Simulation summary

| compound | symmetry | theory | result |
|---|---|---|---|
| Au2CuIn | I-4m2 | DFT (r2SCAN) | mean Bader charge (Au) -0.52 e; mean Bader charge (Cu) 0.23 e; mean Bader charge (In) 0.82 e |
| SrZnAs2 | I4/mmm | DFT (r2SCAN) | bulk modulus 55 GPa |
| CaMg3Ga2 | C2/m | DFT (r2SCAN) | permittivity at 633 nm (ε1) -6.4; permittivity at 633 nm (ε2) 24 |
| Sr2Pt7O18 | P-1 | DFT (r2SCAN) | bulk modulus 141 GPa |